DFT results

At the LDA level, HfAgRbTe3(010) surface in P21/m, no. 11 (slab thickness = 4.2 Å) shows a conduction band minimum below the vacuum level of 4.0 eV.

According to SevenNet-l3i5 (machine-learned potential), Al-site Sn (site 2 of 5) in Al5GaN6 in Cm, no. 8 (1 out of 10) has a ΔE_sub of 4.6 eV.

At the PBEsol level, cubic scandium nitride(110) surface (slab thickness = 9.5 Å) shows a theoretical smallest valence-to-conduction band gap at the same k-point of 0.723 eV. Experimentally, bulk ScN (rock-salt, Fm-3m) has a smallest direct gap of 2.1 eV.

At the LDA level, NiCoFe2(110) surface in P4/mmm, no. 123 (slab thickness = 6.2 Å) shows a total magnetic moment per atom of 2.0 μ_B/atom.

According to PET-OMAD-S (machine-learned potential), Ga-site Sn (site 2 of 3) in Al4Ga3As7 in Cm, no. 8 (1 out of 9) has a ΔE_sub of 0.7 eV.

At the r2SCAN level, AlGa2As2Sb(11-20) surface in P3m1, no. 156 (slab thickness = 6.2 Å) shows an E_vac − E_VBM of 5.2 eV.

At the HSE06@PBE level, ordered AlP0.6As0.4 in Imm2, no. 44 shows a theoretical smallest valence-to-conduction band gap at the same k-point of 2.193 eV.

At the PBEsol level, PdPt4 in C2/m, no. 12 (remark: doubtful) shows a density of states within about 0.4 eV of the Fermi energy of 1.574 states/eV per atom.